Calculated properties

Within r²SCAN, Ca3OsO6 (P21/c) is found to have an elastic constant (C11) of 204 GPa, an elastic constant (C12) of 106 GPa, an elastic constant (C13) of 77.7 GPa, an elastic constant (C22) of 235 GPa, an elastic constant (C23) of 79.7 GPa and an elastic constant (C33) of 218 GPa.

Within r²SCAN, Y8C3Te2 (P-1) is found to have a nearest neighbours (Y–C) of 2.44 Å and a nearest neighbours (Y–Te) of 3.01 Å.

Gd2Si4CN6 (P21/c) was studied in r2SCAN shifted to the HSE06 gap, where its refractive index at 589 nm (along b) equals 2.29, its refractive index at 589 nm (at 41° from a) equals 2.31 and its refractive index at 589 nm (at 11° from c) equals 2.32.

Sc4AsP2S (P2/m) was studied in r²SCAN, where its interband ε2 (0.5 eV) equals 2.9, its interband ε2 (0.75 eV) equals 1.0, its interband ε2 (1 eV) equals 2.3, its interband ε2 (1.25 eV) equals 4.7, its interband ε2 (1.5 eV) equals 7.1 and its interband ε2 (2 eV) equals 8.1.

C7H8O4 (P21/c) was studied in r2SCAN+rVV10, where its mean Bader charge (C) equals 0.47 e, its mean Bader charge (H) equals 0.04 e and its mean Bader charge (O) equals -0.89 e.

Lu(CO3)(OH) (P212121) was studied in HSE06, where its computed least direct gap equals 7.31 eV and its computed band gap with spin-orbit coupling equals 7.23 eV.

Within r²SCAN, Cs3Ca4F12 (Im-3m) is found to have a unscreened plasma energy of free electrons of 0.59 eV, a lowest plasmon of 0.59 eV, a width of clear window above plasmon of 9.28 eV, a sunlight absorbed by an opaque piece of 96 %, a daylight through a 10 nm film of 100 % and a mean interband ε2 from 800 to 2500 nm of 0.23.

Hf5Fe4Rh (P4/mmm) was studied in r²SCAN, where its states at Fermi level with spin-orbit coupling equals 0.38 per eV per atom and its cohesive energy with spin-orbit coupling equals 5.69 eV/atom.